First-principles data

BaO$_8$Sr$_3$ (Pmm2, no. 25) by MGGAC → CBM effective mass 1.64 m_0
GeTe$_6$Ti (C2/m, no. 12), sheet, 2 layers by rVV10 → energy of cleavage 0.42 J/m²
As$_2$Se$_3$SiY$_6$ (C2/m, no. 12), neutral antisite selenium on the arsenic sublattice, 36-atom cell by HSE06 → DOS near E$_F$ (about ±0.4 eV) 0.260 states/eV per atom
As$_3$Fe$_2$TiZr$_3$ (Amm2, no. 38) by PET-OMat-S (machine-learned potential) → formation energy -0.81 eV per atom